Computed values

## HgScNpO6 (space group P312)
r2SCAN results
electron effective mass for density of states calculations: 14 m_0
conduction-band effective DOS at 300 K: 1.4e+21 per cm³
splitting between the lowest and second-lowest conduction bands: 0.22 eV
hole effective mass: 3.4 m_0
hole DOS effective mass: 5.7 m_0
VB effective density of states at 300 K: 3.5e+20 per cm³

## monoclinic ZrCu2S3 (space group C2/m, No. 12)
r2SCAN results
electron effective mass for density of states calculations: 1.0 m_0
conduction-band effective DOS at 300 K: 2.7e+19 per cm³
splitting between the lowest and second-lowest conduction bands: 0.63 eV
hole effective mass: 1.5 m_0
hole DOS effective mass: 3.4 m_0
VB effective density of states at 300 K: 1.6e+20 per cm³

## triclinic C11H8BrN3O (space group P-1, No. 2)
r2SCAN+rVV10 results
electron effective mass for density of states calculations: 8.2 m_0
conduction-band effective DOS at 300 K: 5.9e+20 per cm³
splitting between the lowest and second-lowest conduction bands: 0.03 eV
hole effective mass: 4.6 m_0
hole DOS effective mass: 4.1 m_0
VB effective density of states at 300 K: 2.1e+20 per cm³

## tetragonal Np2Al2O5 (space group P4/mmm, No. 123)
r2SCAN results
electron effective mass for density of states calculations: 7.1 m_0
conduction-band effective DOS at 300 K: 4.8e+20 per cm³
splitting between the lowest CB and the next like-spin CB: 0.01 eV
hole effective mass: 1.2 m_0
hole DOS effective mass: 2.0 m_0
VB effective density of states at 300 K: 7.3e+19 per cm³

## tetragonal AlAuSe2 (space group I-42m, No. 121)
r2SCAN+rVV10 results
electron effective mass for density of states calculations: 1.0 m_0
conduction-band effective DOS at 300 K: 2.6e+19 per cm³
splitting between the lowest and second-lowest conduction bands: 0.19 eV
hole effective mass: 0.62 m_0
hole DOS effective mass: 2.0 m_0
VB effective density of states at 300 K: 7e+19 per cm³

## triclinic FrHPO3F (space group P-1, No. 2)
r2SCAN results
electron effective mass for density of states calculations: 0.44 m_0
conduction-band effective DOS at 300 K: 7.4e+18 per cm³
splitting between the lowest and second-lowest conduction bands: 2.40 eV
hole effective mass: 7.6 m_0
hole DOS effective mass: 7.9 m_0
VB effective density of states at 300 K: 5.6e+20 per cm³

## hexagonal PdBaO3 (space group P63mc, No. 186)
r2SCAN results
electron effective mass for density of states calculations: 6.6 m_0
conduction-band effective DOS at 300 K: 4.2e+20 per cm³
splitting between the lowest and second-lowest conduction bands: 0.00 eV
hole effective mass: 3.8 m_0
hole DOS effective mass: 12 m_0
VB effective density of states at 300 K: 1e+21 per cm³

## monoclinic ordered Cs0.4Li0.6Br (space group C2/m, No. 12)
r2SCAN+rVV10 results
electron effective mass for density of states calculations: 0.38 m_0
conduction-band effective DOS at 300 K: 5.8e+18 per cm³
splitting between the lowest and second-lowest conduction bands: 0.78 eV
hole effective mass: 1.9 m_0
hole DOS effective mass: 2.4 m_0
VB effective density of states at 300 K: 9.4e+19 per cm³

## orthorhombic CuAgBa4O6 (space group Cmcm, No. 63)
r2SCAN results
electron effective mass for density of states calculations: 6.3 m_0
conduction-band effective DOS at 300 K: 3.9e+20 per cm³
splitting between the lowest and second-lowest conduction bands: 0.00 eV
hole effective mass: 1.6 m_0
hole DOS effective mass: 2.3 m_0
VB effective density of states at 300 K: 8.7e+19 per cm³

## sibirskite (CaBO3H)
r2SCAN results
electron effective mass for density of states calculations: 0.53 m_0
conduction-band effective DOS at 300 K: 9.6e+18 per cm³
splitting between the lowest and second-lowest conduction bands: 0.96 eV
hole effective mass: 3.5 m_0
hole DOS effective mass: 6.9 m_0
VB effective density of states at 300 K: 4.5e+20 per cm³

## KAgNi2F6 (space group P4/mmm)
r2SCAN+U results
electron effective mass for density of states calculations: 0.65 m_0
conduction-band effective DOS at 300 K: 1.3e+19 per cm³
splitting between the lowest CB and the next like-spin CB: 1.25 eV
hole effective mass: 5.0 m_0
hole DOS effective mass: 8.2 m_0
VB effective density of states at 300 K: 5.9e+20 per cm³

## rhombohedral LaRbSeS (space group R3m, No. 160)
r2SCAN+rVV10 results
electron effective mass for density of states calculations: 1.6 m_0
conduction-band effective DOS at 300 K: 5e+19 per cm³
splitting between the lowest and second-lowest conduction bands: 1.08 eV
hole effective mass: 1.3 m_0
hole DOS effective mass: 2.4 m_0
VB effective density of states at 300 K: 9.3e+19 per cm³

## AgFe2F8 (space group C2/m)
r2SCAN+U results
electron effective mass for density of states calculations: 5.9 m_0
conduction-band effective DOS at 300 K: 3.6e+20 per cm³
splitting between the lowest CB and the next like-spin CB: 1.87 eV
hole effective mass: 5.5 m_0
hole DOS effective mass: 12 m_0
VB effective density of states at 300 K: 1.1e+21 per cm³

## triclinic C14H10ClN3O4 (space group P-1, No. 2)
r2SCAN+rVV10 results
electron effective mass for density of states calculations: 13 m_0
conduction-band effective DOS at 300 K: 1.2e+21 per cm³
splitting between the lowest and second-lowest conduction bands: 0.10 eV
hole effective mass: 6.5 m_0
hole DOS effective mass: 9.0 m_0
VB effective density of states at 300 K: 6.8e+20 per cm³

## Y6OsO12 (space group R-3)
r2SCAN results
electron effective mass for density of states calculations: 5.3 m_0
conduction-band effective DOS at 300 K: 3e+20 per cm³
splitting between the lowest CB and the next like-spin CB: 0.59 eV
hole DOS effective mass: 16 m_0
VB effective density of states at 300 K: 1.5e+21 per cm³
energy separation to the next valence band of the same spin: 0.08 eV

## monoclinic NH4Au(SCN)2 (space group C2/c, No. 15)
r2SCAN+rVV10 results
electron effective mass for density of states calculations: 3.1 m_0
conduction-band effective DOS at 300 K: 1.4e+20 per cm³
splitting between the lowest and second-lowest conduction bands: 0.08 eV
hole effective mass: 0.64 m_0
hole DOS effective mass: 1.2 m_0
VB effective density of states at 300 K: 3.2e+19 per cm³

## triclinic Mo12Zn11CuO48 (space group P1, No. 1)
r2SCAN results
electron effective mass for density of states calculations: 11 m_0
conduction-band effective DOS at 300 K: 8.7e+20 per cm³
splitting between the lowest CB and the next like-spin CB: 1.72 eV
separation between the spin-up and spin-down conduction band minima: 1.72 eV
hole DOS effective mass: 10 m_0
VB effective density of states at 300 K: 8e+20 per cm³

## tetragonal VCs4S4 (space group P42/nmc, No. 137)
r2SCAN+rVV10 results
electron effective mass for density of states calculations: 3.7 m_0
conduction-band effective DOS at 300 K: 1.8e+20 per cm³
splitting between the lowest CB and the next like-spin CB: 0.00 eV
separation between the spin-up and spin-down conduction band minima: 0.75 eV
hole effective mass: 4.7 m_0
hole DOS effective mass: 2.5 m_0

## K4BiTa3O12 (space group Im-3m)
r2SCAN results
electron effective mass for density of states calculations: 0.31 m_0
conduction-band effective DOS at 300 K: 4.3e+18 per cm³
splitting between the lowest and second-lowest conduction bands: 2.18 eV
hole effective mass: 2.2 m_0
hole DOS effective mass: 7.8 m_0
VB effective density of states at 300 K: 5.4e+20 per cm³

## orthorhombic CuLiCs2Cl4 (space group Fddd, No. 70)
r2SCAN+rVV10 results
electron effective mass for density of states calculations: 0.41 m_0
conduction-band effective DOS at 300 K: 6.6e+18 per cm³
splitting between the lowest and second-lowest conduction bands: 0.94 eV
hole effective mass: 9.1 m_0
hole DOS effective mass: 11 m_0
VB effective density of states at 300 K: 9.7e+20 per cm³

## trigonal TaK3Cl2F6 (space group P-3m1, No. 164)
r2SCAN results
electron effective mass for density of states calculations: 16 m_0
conduction-band effective DOS at 300 K: 1.6e+21 per cm³
splitting between the lowest and second-lowest conduction bands: 0.03 eV
hole effective mass: 17 m_0
hole DOS effective mass: 19 m_0
VB effective density of states at 300 K: 2.1e+21 per cm³

## trigonal Zr2N2Se (space group P-3m1, No. 164)
r2SCAN results
electron effective mass for density of states calculations: 0.71 m_0
conduction-band effective DOS at 300 K: 1.5e+19 per cm³
splitting between the lowest and second-lowest conduction bands: 1.72 eV
hole effective mass: 0.54 m_0
hole DOS effective mass: 0.53 m_0
VB effective density of states at 300 K: 9.7e+18 per cm³

## orthorhombic AlBiGeO5 (space group Pbam, No. 55)
r2SCAN results
electron effective mass for density of states calculations: 0.57 m_0
conduction-band effective DOS at 300 K: 1.1e+19 per cm³
splitting between the lowest and second-lowest conduction bands: 1.16 eV
hole effective mass: 1.4 m_0
hole DOS effective mass: 1.4 m_0
VB effective density of states at 300 K: 4e+19 per cm³

## monoclinic AuS (space group C2/m, No. 12)
r2SCAN+rVV10 results
electron effective mass for density of states calculations: 1.2 m_0
conduction-band effective DOS at 300 K: 3.3e+19 per cm³
splitting between the lowest and second-lowest conduction bands: 0.35 eV
hole effective mass: 0.53 m_0
hole DOS effective mass: 0.61 m_0
VB effective density of states at 300 K: 1.2e+19 per cm³

## monoclinic Sc2ErCs3Te6 (space group C2/m, No. 12)
r2SCAN+rVV10 results
electron effective mass for density of states calculations: 1.5 m_0
conduction-band effective DOS at 300 K: 4.4e+19 per cm³
splitting between the lowest and second-lowest conduction bands: 0.17 eV
hole effective mass: 0.48 m_0
hole DOS effective mass: 0.99 m_0
VB effective density of states at 300 K: 2.5e+19 per cm³

## trigonal LiRbSiH6 (space group P312, No. 149)
r2SCAN results
electron effective mass for density of states calculations: 0.48 m_0
conduction-band effective DOS at 300 K: 8.4e+18 per cm³
splitting between the lowest and second-lowest conduction bands: 2.07 eV
hole effective mass: 1.7 m_0
hole DOS effective mass: 2.6 m_0
VB effective density of states at 300 K: 1.1e+20 per cm³

## Ge2SeI2 (space group R-3m)
r2SCAN+rVV10 results
electron effective mass for density of states calculations: 0.31 m_0
conduction-band effective DOS at 300 K: 4.3e+18 per cm³
splitting between the lowest and second-lowest conduction bands: 0.23 eV
hole effective mass: 0.32 m_0
hole DOS effective mass: 0.33 m_0
VB effective density of states at 300 K: 4.7e+18 per cm³

## monoclinic Cs2GeSe2S (space group C2/m, No. 12)
r2SCAN+rVV10 results
electron effective mass for density of states calculations: 2.2 m_0
conduction-band effective DOS at 300 K: 8.2e+19 per cm³
splitting between the lowest and second-lowest conduction bands: 0.32 eV
hole effective mass: 2.3 m_0
hole DOS effective mass: 2.8 m_0
VB effective density of states at 300 K: 1.2e+20 per cm³

## hexagonal Mn3Zn2O8 (space group P63mc, No. 186)
r2SCAN+U results
electron effective mass for density of states calculations: 1.5 m_0
conduction-band effective DOS at 300 K: 4.7e+19 per cm³
splitting between the lowest CB and the next like-spin CB: 0.15 eV
separation between the spin-up and spin-down conduction band minima: 0.75 eV
hole effective mass: 3.8 m_0
hole DOS effective mass: 3.7 m_0

## cubic OsGaSr2O6 (space group Fm-3m, No. 225)
r2SCAN results
electron effective mass for density of states calculations: 2.5 m_0
conduction-band effective DOS at 300 K: 1e+20 per cm³
splitting between the lowest CB and the next like-spin CB: 0.42 eV
hole effective mass: 1.6 m_0
hole DOS effective mass: 2.9 m_0
VB effective density of states at 300 K: 1.2e+20 per cm³

## trigonal W2ScRbO8 (space group P-3m1, No. 164)
r2SCAN results
electron effective mass for density of states calculations: 2.4 m_0
conduction-band effective DOS at 300 K: 9.3e+19 per cm³
splitting between the lowest and second-lowest conduction bands: 0.00 eV
hole effective mass: 3.2 m_0
hole DOS effective mass: 8.6 m_0
VB effective density of states at 300 K: 6.4e+20 per cm³

## triclinic Ag2CuN4O12 (space group P-1, No. 2)
r2SCAN results
electron effective mass for density of states calculations: 12 m_0
conduction-band effective DOS at 300 K: 1.1e+21 per cm³
splitting between the lowest CB and the next like-spin CB: 0.00 eV
separation between the spin-up and spin-down conduction band minima: 1.54 eV
hole effective mass: 4.5 m_0
hole DOS effective mass: 3.8 m_0